{"formula": "Ni2RhW", "sg": "P4/mmm, no. 123", "xc": "DFT (r2SCAN)", "lattice parameter along the a axis [Å]": 3.685, "lattice constant c [Å]": 3.695, "mass density [g cm⁻³]": 13.38, "average nearest-neighbour interatomic distance [Å]": 2.606, "mean separation ⟨d⟩ between tungsten and its 12 closest neighbors [Å]": 2.608}